Simulation summary

## Mo(110) with no preadsorbed species, band of the skeletal bend at Si bonded to three F and Mo (mixed with the Mo-F stretch of F bonded to Mo and Si; the lower in wavenumber of 2 such; one mode per cell) at the reacting site before the step F* + SiF3* → SiF4 (earlier: SiF4 dissociates at its bond to F), slab model with a cell area of 1.1 nm²
r2SCAN+rVV10 results
weight of the assigned motion in the band: 53 %

## (101)-oriented alpha-cristobalite SiO2 with 4.9 Q3 Si-OH surface sites per nm², band of the rock of CH3 bonded to Al (mixed with the motion of the slab's own bonds; 3 modes per cell) at the reacting site after the step O-SiMe3* + AlMe3 → O-AlMe2* + SiMe4 (earlier: SiMe3(NMe2) binds at O-H and loses NMe2 as HNMe2), slab model with a cell area of 1.6 nm²
r2SCAN+rVV10 results
remark: the product may have lower forms; less sure, as it couples to atoms that were held
weight of the assigned motion in the band: 53 %

## hydroxylated monoclinic HfO2(-111) with terminal and bridging OH densities of 2.3 and 2.3 nm⁻² respectively, band of the skeletal bend at S bonded to C and three O (mixed with the bend of OH bonded to two Hf; the higher in wavenumber of 2 such; 4 modes per cell) at the reacting site after the step OH* + MeSO3H → O3SMe* + H2O, slab model with a cell area of 1.3 nm²
r2SCAN+rVV10 results
remark: the product may have lower forms
weight of the assigned motion in the band: 47 %

## Si(111), with one OH on each top Si atom, band of the torsion of OH bonded to Si (mixed with the Mo-Cl stretch of Cl bonded to Mo; the lower in wavenumber of 2 such; one mode per cell) at the reacting site after the step O-H* + MoO2Cl2 → O-MoO2Cl* + HCl, 1.2 nm² cell
r2SCAN+rVV10 results
remark: an idealized termination; the product may have lower forms
weight of the assigned motion in the band: 48 %

## clean (0001) face of α-phase Al2O3, band of the Al-O stretch of O bonded to three Al and Hf (mixed with the motion of the slab's own bonds; antisymmetric Al-O stretch of O bonded to two Al and Hf; one mode per cell) at the reacting site before the step HfCl3* → HfCl2* + Cl* (earlier: HfCl4 dissociates at its bond to Cl), slab model with a cell area of 1.4 nm²
r2SCAN+rVV10 results
remark: other bonds also changed, which the equation doesn't show; less sure, as it couples to atoms that were held
weight of the assigned motion in the band: 43 %

## θ_O = 0.5 ML on W(110), threefold hollow sites, (2×1), band of the skeletal bend at N bonded to two C and two W (mixed with the rock of CH3 bonded to N; symmetric W-N stretch of N bonded to two C and two W; the higher in wavenumber of 2 such; one mode per cell) at the reacting site after the step SiMe3(NMe2) → SiMe3* + NMe2*, slab model with a cell area of 1.1 nm²
r2SCAN+rVV10 results
remark: the product may have lower forms
weight of the assigned motion in the band: 50 %

## NH2/H-terminated AlN(10-10) (one NH2 on each surface Al, one H on each surface N), band of the wag of NH2 bonded to Al and Hf (mixed with the bend of NH bonded to three Al; one mode per cell) at the reacting site after the step N-H* + N-Hf(NH2)3* → (N)2Hf(NH2)2* + NH3 (earlier: HfCl4 binds at N-H and loses Cl as HCl, then NH3 replaces the grafted group's Cl with NH2, releasing HCl (three times)), slab model with a cell area of 0.9 nm²
r2SCAN+rVV10 results
remark: the product may have lower forms
weight of the assigned motion in the band: 74 %

## Ge(100)-(2×1), with one SH and one H on each dimer, and every SH on the same side of the row, band of the skeletal bend at Hf bonded to three N and S (mixed with the skeletal bend at N bonded to two C and Hf; torsion of CH3 bonded to N; one mode per cell) at the reacting site after the step S-H* + Hf(NMe2)4 → S-Hf(NMe2)3* + HNMe2, 1.3 nm² cell
r2SCAN+rVV10 results
remark: the product may have lower forms
weight of the assigned motion in the band: 35 %